First-principles data

r2SCAN meta-GGA run on ScPdGe (P-62m), dilute Sb solute (remark: it replaces Ge; with a chemical potential of -1.11 eV for the replaced atom) finished: solution energy relative to the elemental solute = -1.00 eV
r2SCAN meta-GGA run on Ni3Sn4 (C2/m), single aluminum impurity atom (remark: it replaces Sn; with a chemical potential of 0.0 eV for the replaced atom) finished: solution energy relative to the elemental solute = -0.26 eV
r2SCAN meta-GGA run on δ-tantalum mononitride (Fm-3m), dilute F substitutional on N (remark: with a chemical potential of -1.9 eV for the replaced atom) finished: solution energy relative to the elemental solute = -2.17 eV
r2SCAN meta-GGA run on G-phase Zr6Co16Si7, single molybdenum impurity atom (remark: it replaces Zr; with a chemical potential of -1.74 eV for the replaced atom) finished: solution energy relative to the elemental solute = -0.04 eV